Calculated properties

According to r2SCAN, BaAl$_4$O$_7$ (No. 62) has a formation energy per atom of -3.29 eV per atom.